Computed values

When Co/Si-terminated CoSi(100) with one Co atom 3.0 Å below the surface replaced by Ni is calculated with rev-vdW-DF2, the height of Ni above the clean surface's top atoms is -3.03 Å, the displacement of Ni from the lattice site is 0.03 Å, the distance from Ni to the nearest Si is 2.34 Å, the distance from Ni to the nearest Co is 2.66 Å, the Bader charge of Ni is -0.39 e and the largest displacement of a host atom is 0.07 Å.
When Ni_Ta in TaSi₂(10-12) (Si-terminated, site depth 4.2 Å) is calculated with rev-vdW-DF2, the height of Ni above the clean surface's top atoms is -4.24 Å, the displacement of Ni from the lattice site is 0.22 Å, the distance from Ni to the nearest Si is 2.51 Å, the Bader charge of Ni is -0.14 e and the largest displacement of a host atom is 0.14 Å.
We ran rev-vdW-DF2 on Ni in place of one Co atom in the top plane of the ferromagnetic Co(0001) surface and found that its height of Ni above the clean surface's top atoms is 0.04 Å, its displacement of Ni from the lattice site is 0.04 Å, its distance from Ni to the nearest Co is 2.44 Å, its Bader charge of Ni is -0.15 e, its change in the slab's magnetic moment is -0.9 μB and its largest displacement of a host atom is 0.01 Å.
We ran rev-vdW-DF2 on Ni substituting for one Si atom at a depth of 1.4 Å in Si-terminated RhSi(011) (MnP structure) (c > a > b cell setting) and found that its height of Ni above the clean surface's top atoms is -1.47 Å, its displacement of Ni from the lattice site is 0.14 Å, its distance from Ni to the nearest Si is 2.30 Å, its distance from Ni to the nearest Rh is 2.49 Å, its Bader charge of Ni is -0.07 e and its largest displacement of a host atom is 0.20 Å.
We ran rev-vdW-DF2 on the Si-terminated tetragonal MoSi₂(112) surface with one Si atom at 0.5 Å depth replaced by Ni (remark: metastable, as a structure with a displaced host atom lies lower) and found that its height of Ni above the clean surface's top atoms is -0.30 Å, its displacement of Ni from the lattice site is 0.17 Å, its distance from Ni to the nearest Si is 2.24 Å, its distance from Ni to the nearest Mo is 2.71 Å, its Bader charge of Ni is -0.43 e and its largest displacement of a host atom is 0.62 Å.
When a single Ni-for-Cu substitution in the uppermost atomic plane of Cu(111) is calculated with rev-vdW-DF2, the height of Ni above the clean surface's top atoms is -0.07 Å, the displacement of Ni from the lattice site is 0.07 Å, the distance from Ni to the nearest Cu is 2.47 Å, the Bader charge of Ni is -0.09 e and the largest displacement of a host atom is 0.02 Å.
We ran rev-vdW-DF2 on Ni substituting for one Ru atom 2.3 Å beneath the stepped Ru(10-15) surface and found that its height of Ni above the clean surface's top atoms is -2.36 Å, its displacement of Ni from the lattice site is 0.07 Å, its distance from Ni to the nearest Ru is 2.54 Å, its Bader charge of Ni is 0.04 e and its largest displacement of a host atom is 0.08 Å.
When Ni in place of one Si atom in the top plane of the Ru/Si-terminated CsCl-type RuSi(110) surface is calculated with rev-vdW-DF2, the height of Ni above the clean surface's top atoms is 0.02 Å, the displacement of Ni from the lattice site is 0.02 Å, the distance from Ni to the nearest Ru is 2.61 Å, the distance from Ni to the nearest Si is 2.69 Å, the Bader charge of Ni is 0.04 e and the largest displacement of a host atom is 0.24 Å.